Task: estimate the PET-MAD-S 1.6 (machine-learned potential) result for Al5BaZn2 [Immm].
Answer: volume 19.9 Å³/atom

Task: estimate the HSE06+D3 result for a sheet of MgO3Sn2 [Pmmn] (2 layers).
Answer: mean distance to the nearest neighbour 2.041 Å, height between the outermost atoms 7.314 Å and mean spacing of the layers 4.932 Å

Task: estimate the r2SCAN result for N substituting for O (6-fold site) in Cs2CaCd2O4 [C2/m] (1 in 12).
Answer: substitution energy 4.79 eV

Q: What does HSE06 give for a Bi atom occupying a Zn lattice site (site 1 of 5) in MgSeTe5Zn5 [P1] (1 in 10)?
A: The calculated widest gap near the Fermi level is 1.190 eV and the calculated gap between filled and empty levels is 0.000 eV.

Task: estimate the r2SCAN result for a GeHgSe(100) slab [P2_1/m] (7.9 Å film) (remark: doubtful: this method may have relaxed the cell to another structure than the given one).
Answer: electron affinity 3.95 eV

Task: estimate the HSE06 result for a PoY(10-10) slab [Fm-3m] (6.3 Å film).
Answer: calculated band gap 0.00 eV

Q: What does r2SCAN give for a Ge atom occupying an Al lattice site in ordered Ga0.75Al0.25P [I2_12_12_1] (1 in 4)?
A: The lattice constant a is 5.486 Å, the lattice constant b is 5.491 Å, the lattice constant c is 21.64 Å, the mean distance from the doped site to its 4 nearest neighbours is 2.392 Å and the change in volume per atom is 0.187 %.

Q: What does HSE06 give for a neutral C self-interstitial in C2InSiZr4 [P-6m2] (32-atom cell, from the pure elements) (remark: doubtful: it includes the strain energy of another functional's geometry)?
A: The formation energy is 0.71 eV.

Q: What does HSE06 give for a Ce atom occupying an Y lattice site in 2H-CuO2Y (1 in 8) (remark: doubtful: it includes the strain energy of another functional's geometry)?
A: The substitution energy is -0.16 eV.

Q: What does PBEsol give for a Mo atom occupying a Ni lattice site in GeNiPd [P4/nmm] (1 in 8)?
A: The density of states within about 0.4 eV of the Fermi level is 0.456 states/eV per atom.

Task: estimate the r2SCAN+rVV10 result for Fe substituting for Pt (site 5 of 5) in Pt5Se9Te [P1] (1 in 10).
Answer: lattice constant a 3.749 Å, lattice constant b 6.408 Å, lattice constant c 13.99 Å, mean distance from the doped site to its 6 nearest neighbours 2.482 Å and change in volume per atom -1.404 %

Q: What does PBEsol give for AuGa3Sc4 [P4/mmm]?
A: The elastic constant C33 is 111.7 GPa, the elastic constant C44 is 66.79 GPa, the Poisson's ratio (Hill average) is 0.317, the longitudinal speed of sound in a polycrystal is 4.651 km/s, the transverse speed of sound in a polycrystal is 2.407 km/s and the elastic Debye temperature is 304.0 K.

Q: What does HSE06 give for a Mo5Nb2Ta(100) slab [I4/mmm] (11.2 Å film)?
A: The calculated band gap is 0.00 eV.

Q: What does HSE06 give for BaInPt4 [F-43m] (remark: doubtful)?
A: The density of states within about 0.4 eV of the Fermi level is 0.270 states/eV per atom.

Task: estimate the r2SCAN result for Ag2Cl3Cs [Cmcm] (remark: doubtful).
Answer: hole mass (harmonic mean over directions) 2.077 m_e

Q: What does r2SCAN give for the (001) surface of PbO2 [Pnma] (8.5 Å film) (remark: doubtful: the cells may differ in a second way, such as a distortion that only some of them made, so their differences needn't come from the stated change)?
A: The surface energy is 1.03 J/m2.

Task: estimate the r2SCAN result for the (0001) surface of Bi [P63/mmc] (10.4 Å film).
Answer: work function 4.03 eV
Experimentally, Bi (R-3m) has a work function of 4.4 eV (average of many determinations).

Q: What does HSE06 give for In7Sn5 [Pmm2]?
A: The density of states within about 0.4 eV of the Fermi level is 0.421 states/eV per atom.

Q: What does r2SCAN+rVV10+SOC give for a CaLa2Pd(001) slab [Pnma] (9.6 Å film)?
A: The density of states within about 0.2 eV of the Fermi level is 1.273 states/eV per atom.

Task: estimate the LDA result for a Bi atom occupying a W lattice site in O4PbW [P2_13] (1 in 4) (remark: doubtful).
Answer: net spin moment of the cell 0.357 μB and largest spin moment on one atom 0.072 μB

Task: estimate the HSE06 result for Br2IInK [P1].
Answer: calculated band gap 1.85 eV

Task: estimate the rVV10 result for SnGe3C6 [R3m].
Answer: volume 12.3 Å³/atom

Q: What does PBEsol give for a Zn atom occupying a Mg lattice site in AuGaMg2Sr [I4mm] (1 in 10)?
A: The substitution energy is 0.15 eV.

Task: estimate the PBEsol result for a Hf atom occupying a Mg lattice site in ilmenite MgO3Ti (1 in 8).
Answer: calculated widest gap near the Fermi level 3.444 eV and calculated gap between filled and empty levels 0.000 eV
Experimentally, undoped MgO3Ti (R-3) has a band gap of 3.7 eV (298 K).

Q: What does r2SCAN give for a CoSiY(100) slab [P4/nmm] (5.9 Å film)?
A: The surface energy is 1.76 J/m2.

Task: estimate the PET-MAD-S 1.6 (machine-learned potential) result for a MgN3Zr2(001) slab [Pnma] (9.5 Å film).
Answer: surface energy 2.60 J/m2

Task: estimate the LDA result for NbSe3TeZr [Pm] (remark: doubtful: it includes the strain energy of another functional's geometry).
Answer: formation energy -0.99 eV/atom

Task: estimate the PBEsol result for a Cu5Pd4(110) slab [I4/mmm] (11.3 Å film).
Answer: work function 4.93 eV

Task: estimate the LDA result for the neutral In vacancy (9-fold site) in Ga2In5Sn4 [C2/m] (33-atom cell).
Answer: density of states within about 0.4 eV of the Fermi level 0.476 states/eV per atom

Task: estimate the rMS-RPBEl result for a Pd atom occupying an Au lattice site in Ag3AuBa2Sn4 [P-4m2] (1 in 4) (remark: doubtful: it includes the strain energy of another functional's geometry).
Answer: substitution energy -0.22 eV

Task: estimate the r2SCAN result for neutral Ru on the vanadium site in Ru3Si2V [P4/mmm] (24-atom cell, from the pure elements).
Answer: formation energy 1.17 eV

Task: estimate the r2SCAN+D3(BJ) result for a neutral Te self-interstitial in ordered PtS0.8Se0.6Te0.6 [P3m1] (45-atom cell, from the pure elements) (remark: doubtful: the cell, or its vacuum, may be too small for this result).
Answer: formation energy 2.14 eV